First-principles data

crystal & system & method & remark & unrelaxed trap level (-1 → 0, initial-state geometry) above the valence band top of amorphous In$_{2}$O$_{3}$ [eV] & Franck-Condon relaxation energy in charge state 0 after the vertical transition from -1 [eV] & configuration coordinate displacement ΔQ for the 0/-1 transition [amu^½ Å] \\
\hline
interstitial hydrogen near the interface between amorphous HfO$_{2}$ and the underlying amorphous In$_{2}$O$_{3}$ & 0.5 Å from interface 2 in a-HfO$_{2}$, bonded to 1 O for q = +1 and to 2 In for q = -1 & DFT-HSE06 & one site in one model; a metastable level; its depth differs with its charge; this method missed its lab check; includes rebonding & 0.33 & 1.11 & 12.4 \\